{"compound": "native tungsten oxide, modeled as amorphous WO3 with 4.1 OH groups per nm², relative to amorphous SiO2 with 4.1 OH groups per nm²", "system": "initial uptake of MoCl5 after the inhibitor butylphosphonic acid (100 Pa; a layer with a one-molecule gap in each cell wherever it stays), precursor at 10 Pa", "method": "transition-state theory on rev-vdW-DF2//r2SCAN+rVV10 (no better than guessing on published processes)", "remark": "this method missed its lab check on sticking probabilities; first steps on ideal surfaces, not a film's selectivity; one patch of a glass that a learned potential made; the limits are for a further step that takes 1 s or no time; the slab has a lower form; this approach missed its lab check on selectivity; uptake on oxidised W is rough", "lower bound of log10 of the oxidized-W-to-SiO2 uptake-rate ratio at 250 °C": -1.8, "lower bound of log10 of the oxidized-W-to-SiO2 uptake-rate ratio at 400 °C": -2.2, "lower bound of log10 of the oxidized-W-to-SiO2 uptake-rate ratio at 550 °C": -2.4, "upper bound on log10(rox-W/r_SiO2) at 250 °C": 0.9, "upper bound on log10(rox-W/r_SiO2) at 400 °C": 0.9, "upper bound on log10(rox-W/r_SiO2) at 550 °C": 0.5}